Simulation summary

crystal & space group & system & functional & remark & electron effective mass [m_e] \\
\hline
MgCd3AsSe2I & P1 & - & DFT-PBEsol & - & 0.10 \\
Ca3SbBr3 & Pm-3m & - & DFT (LDA) & - & 0.40 \\
CoAsP & P2_1/c & - & TPSS & - & 1.04 \\
CsRbMgI4 & I4mm & - & DFT-PBEsol & - & 0.43 \\
PdSeO3 (palladium selenite) & C2/m & ultrathin sheet, thickness 1 layer & HISS & - & 0.76 \\
BaSrMgH6 & P3m1 & - & DFT (LDA) & - & 0.39 \\
Mg2Al2Se3Te2 & P-3m1 & sheet, 1 layer & r2SCAN+D3(BJ) & - & 0.27 \\
ZrSnS4 & C2/c & ultrathin sheet, thickness 1 layer & HSE06+D3 & - & 0.49 \\
ordered Cd0.5Zn0.5Si0.5Ge0.5As2 & I-4 & - & LDA+U & - & 0.04 \\
AgNCO & P2_1/m & ultrathin sheet, 3-layer slab & rVV10 & - & 1.79 \\
ordered InP0.2As0.6Sb0.2 & Imm2 & - & DFT-HSE06 & - & 0.02 \\
Li3PS3O & Cm & - & TASK & - & 1.03 \\
Na2TiTeO6 & R-3 & - & DFT-PBEsol & - & 0.60 \\
Cs2PbCl2Br2 & I4/mmm & - & DFT-r2SCAN & - & 0.34 \\
GeAs2Te4 & R-3m & ultrathin sheet, 2-layer slab & DFT (LDA) & - & 0.05 \\
LiCdPSe4 & I-4 & - & DFT-PBEsol & - & 1.14 \\
YSc4AlN6 & C2/m & - & mTASK & doubtful & 0.31 \\
In2NbVO8 & I-4 & - & DFT-r2SCAN & doubtful & 1.70 \\
MgSb2F8 & C2/m & ultrathin sheet, 2-layer slab & HSE06+D3 & doubtful & 2.50 \\
MgTe (magnesium telluride) & Fm-3m & - & DFT-HSE06 & doubtful & 0.22 \\
GaAl2AsSb2 & Cm & - & DFT-PBEsol & - & 0.18 \\
CsRbK4Br6 & C2/m & - & DFT-HSE06 & - & 0.38 \\
Na2AgAsS4 & I-4 & - & DFT-PBEsol & - & 0.33 \\
ordered Hf0.5Ti0.5S2 & C2/m & - & DFT (LDA) & doubtful: the gap is so narrow that the bands may be inverted & 0.44 \\